Calculated properties

Task: estimate the HSE06 result for Co at an interstitial site in ordered Mg$_{0.25}$Zn$_{0.75}$Se [P$\bar{4}$3m, No. 215] (alloy with an ordered atomic arrangement).
Answer: nearest-neighbour Co–Se distance, charge state +2 2.46 Å and nearest-neighbour Co–Zn distance, charge state +1 2.61 Å